* rhombohedral NaLiGe2Cl6 in R3, rhombohedral: r2SCAN+rVV10 average atomic basin volume of sodium from Bader analysis 8.8 Å³, average atomic basin volume of lithium from Bader analysis 3.8 Å³, average atomic basin volume of germanium from Bader analysis 20.8 Å³, average atomic basin volume of chlorine from Bader analysis 33.0 Å³
* tetragonal Sr2Au4ZnAl3 in P-4m2, tetragonal: r2SCAN average atomic basin volume of strontium from Bader analysis 18.8 Å³, average atomic basin volume of gold from Bader analysis 32.3 Å³, average atomic basin volume of zinc from Bader analysis 15.9 Å³, average atomic basin volume of aluminum from Bader analysis 10.1 Å³
* tetragonal ScMg2Zn3 in P4/mmm, tetragonal: r2SCAN average atomic basin volume of scandium from Bader analysis 12.5 Å³, average atomic basin volume of magnesium from Bader analysis 6.4 Å³, average atomic basin volume of zinc from Bader analysis 26.8 Å³
* trigonal SrAgMnCl6 in P-31c, trigonal: r2SCAN+U+rVV10 average atomic basin volume of silver from Bader analysis 18.0 Å³, average atomic basin volume of strontium from Bader analysis 18.9 Å³, average atomic basin volume of manganese from Bader analysis 10.2 Å³, average atomic basin volume of chlorine from Bader analysis 29.1 Å³
* orthorhombic TmCrB4 in Pbam, orthorhombic: r2SCAN average atomic basin volume of thulium from Bader analysis 12.4 Å³, average atomic basin volume of chromium from Bader analysis 9.3 Å³, average atomic basin volume of boron from Bader analysis 8.9 Å³
* hexagonal NaClF2 in P6_3/mmc, hexagonal: r2SCAN average atomic basin volume of sodium from Bader analysis 8.8 Å³, average atomic basin volume of chlorine from Bader analysis 26.4 Å³, average atomic basin volume of fluorine from Bader analysis 15.9 Å³
* Li8Mn4O11 in P1: r2SCAN+U average atomic basin volume of lithium from Bader analysis 2.9 Å³, average atomic basin volume of manganese from Bader analysis 8.3 Å³, average atomic basin volume of oxygen from Bader analysis 13.2 Å³
* monoclinic K2SnF8 in C2/m, monoclinic: r2SCAN average atomic basin volume of potassium from Bader analysis 21.1 Å³, average atomic basin volume of tin from Bader analysis 9.2 Å³, average atomic basin volume of fluorine from Bader analysis 16.7 Å³
* hexagonal Hf3CoNi2Al3 in P-62m, hexagonal: r2SCAN average atomic basin volume of hafnium from Bader analysis 14.2 Å³, average atomic basin volume of cobalt from Bader analysis 24.6 Å³, average atomic basin volume of nickel from Bader analysis 21.5 Å³, average atomic basin volume of aluminum from Bader analysis 9.4 Å³
* tetragonal Li2LaNpO2Se2 in P4mm, tetragonal: r2SCAN average atomic basin volume of lithium from Bader analysis 3.5 Å³, average atomic basin volume of lanthanum from Bader analysis 19.8 Å³, average atomic basin volume of neptunium from Bader analysis 20.5 Å³, average atomic basin volume of oxygen from Bader analysis 12.8 Å³, average atomic basin volume of selenium from Bader analysis 37.5 Å³
* monoclinic C12H14Cl2O4 in C2/c, monoclinic: r2SCAN+rVV10 average atomic basin volume of carbon from Bader analysis 8.3 Å³, average atomic basin volume of hydrogen from Bader analysis 6.9 Å³, average atomic basin volume of oxygen from Bader analysis 15.3 Å³, average atomic basin volume of chlorine from Bader analysis 30.8 Å³
* NaLiZn2Br6 in C2/c: r2SCAN+rVV10 average atomic basin volume of sodium from Bader analysis 9.2 Å³, average atomic basin volume of lithium from Bader analysis 4.0 Å³, average atomic basin volume of zinc from Bader analysis 13.9 Å³, average atomic basin volume of bromine from Bader analysis 37.8 Å³
* Na3Ac2(BO3)3 in Amm2: r2SCAN average atomic basin volume of sodium from Bader analysis 9.2 Å³, average atomic basin volume of actinium from Bader analysis 20.5 Å³, average atomic basin volume of boron from Bader analysis 1.7 Å³, average atomic basin volume of oxygen from Bader analysis 17.0 Å³
* trigonal SrMnRhO6 in P312, trigonal: r2SCAN average atomic basin volume of strontium from Bader analysis 17.5 Å³, average atomic basin volume of manganese from Bader analysis 6.5 Å³, average atomic basin volume of rhodium from Bader analysis 9.9 Å³, average atomic basin volume of oxygen from Bader analysis 14.0 Å³
* tetragonal Ca5Ag2Ge in I4/mcm, tetragonal: r2SCAN average atomic basin volume of calcium from Bader analysis 17.3 Å³, average atomic basin volume of silver from Bader analysis 42.7 Å³, average atomic basin volume of germanium from Bader analysis 56.7 Å³
* monoclinic Ti8C4Bi in C2/m, monoclinic: r2SCAN average atomic basin volume of titanium from Bader analysis 11.4 Å³, average atomic basin volume of carbon from Bader analysis 14.3 Å³, average atomic basin volume of bismuth from Bader analysis 32.1 Å³